## orthorhombic CsK2GaBi2 (Ibam)
r2SCAN+rVV10 results
Cs 5p orbital occupancy per atom: 6.0
barycentre of the filled part of the Cs 5p band referenced to the valence band edge Ev: -10.23 eV
K 3p orbital occupancy per atom: 6.0
barycentre of the filled part of the K 3p band referenced to the valence band edge Ev: -14.89 eV
Ga 4s orbital occupancy per atom: 1.2
barycentre of the filled part of the Ga 4s band referenced to the valence band edge Ev: -5.79 eV

## tetragonal Cs3TeF8 (I-42m)
DFT-r2SCAN results
Cs 5p orbital occupancy per atom: 5.9
barycentre of the filled part of the Cs 5p band referenced to the valence band edge Ev: -7.13 eV
Te 5s orbital occupancy per atom: 1.4
barycentre of the filled part of the Te 5s band referenced to the valence band edge Ev: -9.48 eV
Te 5p orbital occupancy per atom: 1.3
barycentre of the filled part of the Te 5p band referenced to the valence band edge Ev: -6.53 eV

## Mg5Ag4Al4 (I4/m)
DFT-r2SCAN results
Ag 4d orbital occupancy per atom: 9.8
barycentre of the filled part of the Ag 4d band referenced to the Fermi energy: -5.88 eV
Al 3p orbital occupancy per atom: 2.6
barycentre of the filled part of the Al 3p band referenced to the Fermi energy: -3.78 eV

## monoclinic Cs2NaVF6 (C2/m)
r2SCAN+U results
Cs 5p orbital occupancy per atom: 5.9
barycentre of the filled part of the Cs 5p band referenced to the valence band edge Ev: -7.61 eV
V 3d orbital occupancy per atom: 2.9
barycentre of the filled part of the V 3d band referenced to the valence band edge Ev: -2.35 eV
F 2p orbital occupancy per atom: 5.7
barycentre of the filled part of the F 2p band referenced to the valence band edge Ev: -4.43 eV

## cubic Cu2ZnGa (Fm-3m)
DFT-r2SCAN results
Ga 4p orbital occupancy per atom: 3.2
barycentre of the filled part of the Ga 4p band referenced to the Fermi energy: -4.19 eV

## monoclinic BiTa3O9 (P2_1/m)
DFT-r2SCAN results
Bi 6s orbital occupancy per atom: 1.9
barycentre of the filled part of the Bi 6s band referenced to the valence band edge Ev: -8.00 eV
Bi 6p orbital occupancy per atom: 1.1
barycentre of the filled part of the Bi 6p band referenced to the valence band edge Ev: -3.87 eV
Ta 5d orbital occupancy per atom: 2.3
barycentre of the filled part of the Ta 5d band referenced to the valence band edge Ev: -3.86 eV

## monoclinic K2Pu2SnS6 (C2/m)
r2SCAN+rVV10 results
K 3p orbital occupancy per atom: 6.0
barycentre of the filled part of the K 3p band referenced to the valence band edge Ev: -14.21 eV
Pu 6d orbital occupancy per atom: 2.0
Pu 5f orbital occupancy per atom: 5.3
barycentre of the filled part of the Pu 5f band referenced to the valence band edge Ev: -0.72 eV
Sn 5s orbital occupancy per atom: 1.2

## rhombohedral Li2MgPt2Si2 (R-3m)
DFT-r2SCAN results
Pt 5d orbital occupancy per atom: 9.2
barycentre of the filled part of the Pt 5d band referenced to the Fermi energy: -3.98 eV
Si 3p orbital occupancy per atom: 3.3
barycentre of the filled part of the Si 3p band referenced to the Fermi energy: -3.58 eV

## monoclinic ScGa2Al3 (C2/c)
DFT-r2SCAN results
Al 3p orbital occupancy per atom: 2.0
barycentre of the filled part of the Al 3p band referenced to the Fermi energy: -4.15 eV

## Sr3Ag2Sb4 (C2/m)
r2SCAN+rVV10 results
Ag 4d orbital occupancy per atom: 9.9
barycentre of the filled part of the Ag 4d band referenced to the Fermi energy: -5.11 eV
Sb 5s orbital occupancy per atom: 1.8
barycentre of the filled part of the Sb 5s band referenced to the Fermi energy: -9.42 eV
Sb 5p orbital occupancy per atom: 4.2
barycentre of the filled part of the Sb 5p band referenced to the Fermi energy: -2.61 eV

## orthorhombic Ca2ZnBiSb (Cmc2_1)
r2SCAN+rVV10 results
Zn 3d orbital occupancy per atom: 10
barycentre of the filled part of the Zn 3d band referenced to the valence band edge Ev: -7.70 eV
Bi 6s orbital occupancy per atom: 1.8
barycentre of the filled part of the Bi 6s band referenced to the valence band edge Ev: -11.02 eV
Bi 6p orbital occupancy per atom: 4.8
barycentre of the filled part of the Bi 6p band referenced to the valence band edge Ev: -2.21 eV

## tetragonal Zr2FePdSb2 (I-42d)
DFT-r2SCAN results
Zr 4d orbital occupancy per atom: 3.1
barycentre of the filled part of the Zr 4d band referenced to the valence band edge Ev: -2.13 eV
Fe 3d orbital occupancy per atom: 7.1
barycentre of the filled part of the Fe 3d band referenced to the valence band edge Ev: -0.99 eV
Pd 4d orbital occupancy per atom: 9.2
barycentre of the filled part of the Pd 4d band referenced to the valence band edge Ev: -4.16 eV

## hexagonal Co2Al5 (P6_3/mmc)
DFT-r2SCAN results
Co 3d orbital occupancy per atom: 8.1
barycentre of the filled part of the Co 3d band referenced to the Fermi energy: -1.92 eV
Al 3p orbital occupancy per atom: 2.2
barycentre of the filled part of the Al 3p band referenced to the Fermi energy: -4.32 eV

## hexagonal YCoSn (P-62m)
DFT-r2SCAN results
Y 4d orbital occupancy per atom: 2.2
barycentre of the filled part of the Y 4d band referenced to the Fermi energy: -2.12 eV
Co 3d orbital occupancy per atom: 7.9
barycentre of the filled part of the Co 3d band referenced to the Fermi energy: -1.75 eV
Sn 5s orbital occupancy per atom: 1.3
barycentre of the filled part of the Sn 5s band referenced to the Fermi energy: -7.70 eV

## orthorhombic Sr2In3Bi3 (Pmmm)
r2SCAN+rVV10 results
In 5s orbital occupancy per atom: 1.5
barycentre of the filled part of the In 5s band referenced to the Fermi energy: -4.80 eV
In 5p orbital occupancy per atom: 1.9
Bi 6s orbital occupancy per atom: 1.8
barycentre of the filled part of the Bi 6s band referenced to the Fermi energy: -10.81 eV
Bi 6p orbital occupancy per atom: 3.5

## monoclinic Ba4LaIr3O12 (C2/m)
DFT-r2SCAN results
Ir 5d orbital occupancy per atom: 6.5
barycentre of the filled part of the Ir 5d band referenced to the valence band edge Ev: -4.10 eV
O 2p orbital occupancy per atom: 4.9
barycentre of the filled part of the O 2p band referenced to the valence band edge Ev: -3.66 eV

## monoclinic Sr2CoNpO6 (P2_1/c)
r2SCAN+U results
Co 3d orbital occupancy per atom: 7.1
barycentre of the filled part of the Co 3d band referenced to the valence band edge Ev: -2.54 eV
Np 6d orbital occupancy per atom: 1.7
barycentre of the filled part of the Np 6d band referenced to the valence band edge Ev: -3.70 eV
Np 5f orbital occupancy per atom: 3.6
barycentre of the filled part of the Np 5f band referenced to the valence band edge Ev: -1.83 eV

## triclinic C16H12N2O3 (P-1)
r2SCAN+rVV10 results
N 2p orbital occupancy per atom: 3.6
barycentre of the filled part of the N 2p band referenced to the valence band edge Ev: -4.65 eV

## Hf4Co4Ge7 (I4/mmm)
DFT-r2SCAN results
Ge 4p orbital occupancy per atom: 2.9
barycentre of the filled part of the Ge 4p band referenced to the Fermi energy: -4.12 eV

## Ca8Pd3Pt2 (Cmmm)
DFT-r2SCAN results
Pd 4d orbital occupancy per atom: 9.7
barycentre of the filled part of the Pd 4d band referenced to the Fermi energy: -2.91 eV
Pt 5d orbital occupancy per atom: 9.6
barycentre of the filled part of the Pt 5d band referenced to the Fermi energy: -3.05 eV

## orthorhombic Cs4Cd2PbSn (Amm2)
DFT-r2SCAN results
Cs 5p orbital occupancy per atom: 6.0
barycentre of the filled part of the Cs 5p band referenced to the valence band edge Ev: -10.27 eV
Cd 4d orbital occupancy per atom: 10
barycentre of the filled part of the Cd 4d band referenced to the valence band edge Ev: -8.85 eV
Pb 6s orbital occupancy per atom: 1.8
barycentre of the filled part of the Pb 6s band referenced to the valence band edge Ev: -7.88 eV

## rhombohedral CrRh4Ga3 (R-3m)
DFT-r2SCAN results
Cr 3d orbital occupancy per atom: 4.8
barycentre of the filled part of the Cr 3d band referenced to the Fermi energy: -2.11 eV
Rh 4d orbital occupancy per atom: 8.4
barycentre of the filled part of the Rh 4d band referenced to the Fermi energy: -3.01 eV
Ga 4s orbital occupancy per atom: 1.0
barycentre of the filled part of the Ga 4s band referenced to the Fermi energy: -7.84 eV

## ZrAgGa (P-62m)
DFT-r2SCAN results
Ga 4p orbital occupancy per atom: 2.7
barycentre of the filled part of the Ga 4p band referenced to the Fermi energy: -2.56 eV

## monoclinic Tl3Mn2USe6 (C2/m)
r2SCAN+rVV10 results
U 5f orbital occupancy per atom: 2.9
barycentre of the filled part of the U 5f band referenced to the valence band edge Ev: -1.15 eV
Se 4p orbital occupancy per atom: 4.6
barycentre of the filled part of the Se 4p band referenced to the valence band edge Ev: -2.68 eV

## orthorhombic Li3RhH6 (Pnma)
DFT-r2SCAN results
Rh 4d orbital occupancy per atom: 8.4
barycentre of the filled part of the Rh 4d band referenced to the valence band edge Ev: -1.46 eV
H 1s orbital occupancy per atom: 1.3
barycentre of the filled part of the H 1s band referenced to the valence band edge Ev: -2.46 eV

## tetragonal LiUN2 (I4_1/amd)
DFT-r2SCAN results
U 6d orbital occupancy per atom: 1.9
barycentre of the filled part of the U 6d band referenced to the valence band edge Ev: -4.09 eV
U 5f orbital occupancy per atom: 2.6
barycentre of the filled part of the U 5f band referenced to the valence band edge Ev: -1.87 eV
N 2p orbital occupancy per atom: 3.9
barycentre of the filled part of the N 2p band referenced to the valence band edge Ev: -3.36 eV

## FeCo4Zn (Cmmm)
DFT-r2SCAN results
Fe 3d orbital occupancy per atom: 6.7
barycentre of the filled part of the Fe 3d band referenced to the Fermi energy: -3.19 eV
Co 3d orbital occupancy per atom: 7.8
barycentre of the filled part of the Co 3d band referenced to the Fermi energy: -2.96 eV
Zn 3d orbital occupancy per atom: 10
barycentre of the filled part of the Zn 3d band referenced to the Fermi energy: -7.55 eV

## tetragonal Ba2Pt4In3Sb (P-4m2)
DFT-r2SCAN results
Ba 5p orbital occupancy per atom: 6.0
barycentre of the filled part of the Ba 5p band referenced to the Fermi energy: -13.54 eV
Pt 5d orbital occupancy per atom: 9.2
barycentre of the filled part of the Pt 5d band referenced to the Fermi energy: -3.05 eV
In 5s orbital occupancy per atom: 1.4
barycentre of the filled part of the In 5s band referenced to the Fermi energy: -5.71 eV

## hexagonal Hf3Ir2PdAl3 (P-62m)
DFT-r2SCAN results
Al 3p orbital occupancy per atom: 2.3
barycentre of the filled part of the Al 3p band referenced to the Fermi energy: -3.25 eV

## orthorhombic K2AcRhO5 (Immm)
DFT-r2SCAN results
Ac 5f orbital occupancy per atom: 0.4
barycentre of the filled part of the Ac 5f band referenced to the Fermi energy: -2.58 eV
O 2p orbital occupancy per atom: 4.9
barycentre of the filled part of the O 2p band referenced to the Fermi energy: -2.55 eV

## Sc3AsP2 (P-3m1)
DFT-r2SCAN results
Sc 3d orbital occupancy per atom: 1.8
As 4s orbital occupancy per atom: 1.6
barycentre of the filled part of the As 4s band referenced to the Fermi energy: -10.59 eV
As 4p orbital occupancy per atom: 4.1
barycentre of the filled part of the As 4p band referenced to the Fermi energy: -2.47 eV
P 3p orbital occupancy per atom: 4.1

## Fe5NiRh6 (Cmmm)
DFT-r2SCAN results
Fe 3d orbital occupancy per atom: 6.4
barycentre of the filled part of the Fe 3d band referenced to the Fermi energy: -3.98 eV
Ni 3d orbital occupancy per atom: 8.7
barycentre of the filled part of the Ni 3d band referenced to the Fermi energy: -2.09 eV
Rh 4d orbital occupancy per atom: 8.4
barycentre of the filled part of the Rh 4d band referenced to the Fermi energy: -3.14 eV